DFT results

Cu13Al2SnS16 (No. 8) by r2SCAN => photon-energy span of the hyperbolic band 0.22 eV, C*ab 7, CIELAB L* 58, CIE a* -2, color coordinate b* 7, smallest eigenvalue of the plasma frequency tensor 0.44 eV
ordered Ti3Ta2.5Nb0.5N7 (No. 1) by r2SCAN => photon-energy span of the hyperbolic band 0.00 eV, C*ab 27, CIELAB L* 83, CIE a* -2, color coordinate b* 27, smallest eigenvalue of the plasma frequency tensor 1.61 eV
W2Be2C3 (No. 194) by r2SCAN => photon-energy span of the hyperbolic band 0.00 eV, C*ab 1, CIELAB L* 70, CIE a* 1, color coordinate b* -1, flat-surface solar absorptance 60 %
Zr2CN (C2/m) by r2SCAN => photon-energy span of the hyperbolic band 0.00 eV, C*ab 17, CIELAB L* 54, CIE a* 17, color coordinate b* 1, smallest eigenvalue of the plasma frequency tensor 6.10 eV
Mg8Ti3TaCO7N4 (No. 156) by r2SCAN => photon-energy span of the hyperbolic band 0.39 eV, C*ab 8, CIELAB L* 39, CIE a* -1, flat-surface solar absorptance 60 %, visible light transmittance of a film 200 nm thick 6 %
η-MgZn2 (No. 194) by r2SCAN => photon-energy span of the hyperbolic band 0.00 eV, C*ab 1, CIELAB L* 91, CIE a* 0.00, color coordinate b* -1, smallest eigenvalue of the plasma frequency tensor 5.34 eV
Al5Pb2Te2 (P4/m) by r2SCAN => photon-energy span of the hyperbolic band 0.00 eV, C*ab 4, CIELAB L* 87, CIE a* 0.00, color coordinate b* -4, smallest eigenvalue of the plasma frequency tensor 2.86 eV
Ga2BiSb (No. 122) by r2SCAN+rVV10 => photon-energy span of the hyperbolic band 0.00 eV, C*ab 5, CIELAB L* 70, CIE a* 5, color coordinate b* 1, flat-surface solar absorptance 55 %
Y9Sn4Se10 (C2/m) by r2SCAN => photon-energy span of the hyperbolic band 0.77 eV, C*ab 5, CIELAB L* 59, CIE a* 0.00, color coordinate b* 5, smallest eigenvalue of the plasma frequency tensor 0.28 eV
Nb3WTe7Se (No. 160) by r2SCAN => photon-energy span of the hyperbolic band 0.00 eV, C*ab 4, CIELAB L* 71, CIE a* -4, color coordinate b* 1, smallest eigenvalue of the plasma frequency tensor 0.70 eV
BaIr2B2 (No. 139) by r2SCAN => photon-energy span of the hyperbolic band 0.00 eV, C*ab 4, CIELAB L* 66, CIE a* -4, color coordinate b* 0.0, smallest eigenvalue of the plasma frequency tensor 2.60 eV
In2GeTe3 (Immm) by r2SCAN => photon-energy span of the hyperbolic band 0.00 eV, C*ab 3, CIELAB L* 83, CIE a* -3, color coordinate b* 1, smallest eigenvalue of the plasma frequency tensor 4.39 eV
Ti3Cu2O (P4132) by r2SCAN => photon-energy span of the hyperbolic band 0.00 eV, C*ab 1, CIELAB L* 77, CIE a* 1, color coordinate b* 0.0, smallest eigenvalue of the plasma frequency tensor 1.07 eV
K8ScS4 (F-43m) by r2SCAN+rVV10 => photon-energy span of the hyperbolic band 0.00 eV, C*ab 8, CIELAB L* 24, CIE a* -3, color coordinate b* -7, flat-surface solar absorptance 81 %
Ba3Ag8 (No. 187) by r2SCAN => photon-energy span of the hyperbolic band 0.00 eV, C*ab 4, CIELAB L* 81, CIE a* -2, color coordinate b* 3, smallest eigenvalue of the plasma frequency tensor 2.82 eV
SnBi8Se (No. 160) by r2SCAN+rVV10 => photon-energy span of the hyperbolic band 0.00 eV, C*ab 2, CIELAB L* 88, CIE a* -1, color coordinate b* -2, flat-surface solar absorptance 31 %